We ran HSE06 ΔSCF on r2SCAN geometries on an In atom (with a share of the trapped electrons; neighbours O at 2.08, 2.18, 2.21 and 2.27 Å; nearest metal Zn at 3.02 Å; 1.75 Å from the defect) at an O vacancy (charge 0; the missing O was bonded to 3 In; nearest metals In at 1.7 Å, In at 1.8 Å, In at 2.1 Å, Zn at 3.1 Å and In at 3.2 Å) in amorphous-phase InGaZnO$_{4}$ (remark: not checked against measurements; a learned potential made the glass) and found that its In 3d chemical shift in binding energy, referenced to the average of all In sites in the defect-free film is -0.47 eV.